Simulation summary

r2SCAN+U+rVV10 predicts that chromous bromide in I4_1/a has a magnetization M of 0.00 Bohr magnetons per atom.
r2SCAN+U+rVV10 gives Tl2MnF5·H2O in Cmcm a magnetization M of 0.00 Bohr magnetons per atom.
r2SCAN+U predicts that MnAuF5 in C2/c has a magnetization M of 0.00 Bohr magnetons per atom.
r2SCAN+U predicts that SrLaCoO4 in P4/nmm has a magnetization M of 0.00 Bohr magnetons per atom.
r2SCAN meta-GGA gives NaMnS2 in I-42d a magnetization M of 0.00 Bohr magnetons per atom.
r2SCAN meta-GGA predicts that MgTaIrPt in Cm has a magnetization M of 0.00 Bohr magnetons per atom.
GGA-PBE gives TiBN in Cmcm a magnetization M of 0.00 Bohr magnetons per atom.
GGA-PBE gives Pb3Ta4O13 in R3m a magnetization M of 0.00 Bohr magnetons per atom.
r2SCAN meta-GGA gives Ca2Be2AsP3 in Pm a magnetization M of 0.00 Bohr magnetons per atom.
r2SCAN+U gives KMn3O4 in I-4 a magnetization M of 0.50 Bohr magnetons per atom.
r2SCAN+D4 gives CH3NCl5 in P-3m1 a magnetization M of 0.00 Bohr magnetons per atom.
GGA-PBE gives K2NaCuF6 in Fm-3m a magnetization M of 0.00 Bohr magnetons per atom.